monoclinic Cd₂HgAsI₃ (Pm) / r2SCAN / average nearest-neighbor distance around Cd (CN = 4) 2.814 angstrom
triclinic BeCdZn₄S₂TeSe₃ (P1) / r2SCAN / average nearest-neighbor distance around Cd (CN = 4) 2.589 angstrom
monoclinic BeZnCdTe₃ (Cc) / PBEsol / average nearest-neighbor distance around Cd (CN = 4) 2.793 angstrom / average nearest-neighbor distance around Zn (CN = 4) 2.631 angstrom
Ba3Cd2Sb4 (C2/m) / r2SCAN / average nearest-neighbor distance around Cd (CN = 4) 2.954 angstrom
orthorhombic ordered Cd₀.₅Hg₀.₅S₀.₂₅Se₀.₂₅Te₀.₅ (Amm2) / r2SCAN / average nearest-neighbor distance around Cd (CN = 4) 2.723 angstrom
MgCd2Se3 (Cc) / HSE06 / average nearest-neighbor distance around Cd (CN = 4) 2.659 angstrom / average nearest-neighbor distance around Mg (CN = 4) 2.580 angstrom
ZnCd5S4Te2 (P1) / HSE06 / average nearest-neighbor distance around Cd (CN = 4) 2.649 angstrom
monoclinic ordered Cd₀.₂Hg₀.₂Zn₀.₆S₀.₆Te₀.₄ (Cm) / HSE06 / average nearest-neighbor distance around Cd (CN = 4) 2.679 angstrom / average nearest-neighbor distance around Hg (CN = 4) 2.675 angstrom
orthorhombic ordered Hg₀.₂₅Zn₀.₂₅Cd₀.₅Te (Pmm2) / HSE06 / average nearest-neighbor distance around Cd (CN = 4) 2.832 angstrom
Cd2PbHgSTe3 (Pm) / HSE06 / average nearest-neighbor distance around Cd (CN = 4) 2.808 angstrom / average nearest-neighbor distance around Pb (CN = 4) 3.002 angstrom
monoclinic PbZnCd₂Se₂Te₂ (Cm) / PBEsol / average nearest-neighbor distance around Cd (CN = 4) 2.769 angstrom / average nearest-neighbor distance around Zn (CN = 4) 2.518 angstrom
monoclinic ordered Mg₀.₂₅Cd₀.₇₅S₀.₇₅Se₀.₂₅ (Cm) / r2SCAN / average nearest-neighbor distance around Cd (CN = 4) 2.569 angstrom / average nearest-neighbor distance around Mg (CN = 4) 2.500 angstrom
monoclinic SrZnInCdGa (C2) / r2SCAN / average nearest-neighbor distance around Cd (CN = 4) 2.813 angstrom
monoclinic CdHgZn₄Se₂Te₄ (P2) / r2SCAN / average nearest-neighbor distance around Cd (CN = 4) 2.781 angstrom / average nearest-neighbor distance around Hg (CN = 4) 2.796 angstrom
monoclinic CdSnPAs (Cc) / HSE06 / average nearest-neighbor distance around Cd (CN = 4) 2.622 angstrom
orthorhombic ZnCd₂Te₃ (Cmc2₁) / r2SCAN / average nearest-neighbor distance around Cd (CN = 4) 2.839 angstrom
triclinic MgCdZn₄Se₄STe (P1) / r2SCAN / average nearest-neighbor distance around Cd (CN = 4) 2.626 angstrom
CdHg3SSe3 (Pm) / r2SCAN / average nearest-neighbor distance around Cd (CN = 4) 2.626 angstrom / average nearest-neighbor distance around Hg (CN = 4) 2.653 angstrom
monoclinic ordered Mg₀.₂₅Zn₀.₅Cd₀.₂₅S₀.₅Se₀.₅ (Pm) / r2SCAN / average nearest-neighbor distance around Cd (CN = 4) 2.566 angstrom / average nearest-neighbor distance around Zn (CN = 4) 2.414 angstrom
Cd4S3Se (Cm) / r2SCAN / average nearest-neighbor distance around Cd (CN = 4) 2.574 angstrom
Mg3CdZn2Se6 (P1) / r2SCAN / average nearest-neighbor distance around Cd (CN = 4) 2.648 angstrom
monoclinic ordered Cd₀.₇₅Hg₀.₂₅Se (Cm) / r2SCAN / average nearest-neighbor distance around Cd (CN = 4) 2.657 angstrom / average nearest-neighbor distance around Hg (CN = 4) 2.677 angstrom
monoclinic ordered Cd₀.₅Hg₀.₂₅Zn₀.₂₅S₀.₇₅Se₀.₂₅ (Pm) / HSE06 / average nearest-neighbor distance around Cd (CN = 4) 2.570 angstrom / average nearest-neighbor distance around Hg (CN = 4) 2.575 angstrom